Calculated properties

Pt3Ag2P in No. 212
functional: RPBE
adsorption energy of H by RPBE: -0.30 eV

Ca2HfZrO6 in R3
functional: r²SCAN
static permittivity: 13.6

Ba2SrAs4 in No. 43, (1 0 1)-oriented surface
functional: r²SCAN+rVV10
surface energy: 0.62 J/m2

Sm3ReO8 in No. 14, (1 0 0)-oriented surface
functional: r²SCAN
remark: 4f levels left out
ionization energy: 6.00 eV

Ti4BN2 in No. 63
functional: r²SCAN+rVV10
density: 5.00 g/cm³
energy above competing phases: 24 meV/atom
cohesive energy: 6.57 eV/atom
states at Fermi level: 0.36 per eV per atom

OsInGaAl in No. 31, (1 1 0)-oriented surface
functional: r²SCAN+rVV10
ionization energy: 4.61 eV

KTi5O4Te2 in No. 123
functional: r²SCAN
mean surface energy of the equilibrium shape: 0.52 J/m²
share of the equilibrium shape on its main form of face: 54 %
flatness of the equilibrium shape: 2.76
elongation of the equilibrium shape: 1
sphericity of the equilibrium shape: 0.77
formation energy of a 5 nm particle: -2.109 eV per atom

Sr2GeNbO6 in No. 225, ISPIN = 1
functional: r²SCAN
volume: 12.1 Å³/atom

Mg7H12F2 in No. 14
functional: r²SCAN
density: 1.70 g/cm³
energy above competing phases: 11 meV/atom
cohesive energy: 2.75 eV/atom

Na2Mo3Se4 in P-1
functional: HSE06
theoretical least direct gap: 1.88 eV
theoretical band gap with spin-orbit coupling: 1.79 eV

LiClO4 in No. 62
functional: r²SCAN
theoretical least direct gap: 7.04 eV

Co3GeSi2 in P21
functional: r²SCAN
shear modulus: 113 GPa
Young's modulus: 289 GPa

Cu2ZnTiO4 in No. 10
functional: HSE06
theoretical least direct gap: 2.31 eV

Y2SnTe in No. 166, (10-14)-oriented surface, slab: large
functional: learned potential, on a structure that it relaxed and DFT didn't
adsorption energy of H by a learned potential, on a structure that it relaxed and DFT didn't: 0.15 eV
adsorption energy of S by a learned potential, on a structure that it relaxed and DFT didn't: -1.81 eV
adsorption energy of H less that of S by a learned potential, on a structure that it relaxed and DFT didn't: 1.96 eV

Y3Ni8 in No. 229
functional: r²SCAN
theoretical band gap: 0.00 eV

Hg4Ti6Ta4O25 in No. 13
functional: r²SCAN+U
volume: 12.5 Å³/atom

VNiPt2 in No. 59, (1 0 1)-oriented surface, ISPIN = 1
functional: r²SCAN
surface energy: 2.35 J/m2

Ta3CoGe2C in Fd-3m
functional: r²SCAN
energy of formation: -0.42 eV/atom

Ca2CrTc2O12 in No. 60
functional: r²SCAN
density: 2.52 g/cm³
energy above competing phases: 37 meV/atom
cohesive energy: 5.30 eV/atom

CaCN2 in No. 166
functional: r²SCAN
energy of formation: -1.02 eV/atom
expt.: formation enthalpy -350.6 kJ/mol, or -0.9084 eV/atom (F5_1, 298 K)

ZnGa2GeAs4 in No. 112
functional: r²SCAN+rVV10
bulk modulus: 74 GPa

Ti8Ga5C4 in No. 187, (0001)-oriented surface
functional: r²SCAN
work function: 4.49 eV

ε1-Cu3Ge
functional: r²SCAN
shear modulus: 52 GPa
Young's modulus: 139 GPa

CuSc5O8 in No. 5
functional: HSE06
theoretical band gap: 3.94 eV